According to HSE06, $\mathrm{Y_{Hf}}$–$\mathrm{Cu_{i}}$ in monoclinic HfO$_{2}$ (space group P2$_{1}$/c) (charge +1, spin 1/2, about C1 symmetry, nucleus: Y with 7 O at 2.16 to 2.34 Å, part of the defect, 3.0 Å from the atom with the most spin) has a net spin on the atom (in its Voronoi cell) of -0.002 electrons, a net p spin on the atom (in its PAW sphere) of -0.001 electrons and a net d spin on the atom (in its PAW sphere) of -0.003 electrons.

At the r2SCAN on HSE06 geometries level, a $\mathrm{Os_{Si}}$ center in 4H-SiC (space group P6$_{3}$mc) (4H polytype, charge +2, spin 1, on the quasi-cubic site of Si, about C3v symmetry, nucleus: C with 4 Si at 1.88 to 1.92 Å, 3.1 Å from the atom with the most spin) shows a net spin on the atom (in its Voronoi cell) of -0.004 electrons.

According to DD-PBE0 on HSE06 geometries, Ga on Si's site next to interstitial Ni in diamond cubic Si (space group Fd-3m) (charge 0, spin 1/2, about Cs symmetry, nucleus: Si with 4 Si at 2.34 to 2.46 Å and 1 Ni at 2.36 Å, 2.36 Å from the atom with the most spin, mean of 2 alike) has a net spin on the atom (in its Voronoi cell) of 0.008 electrons.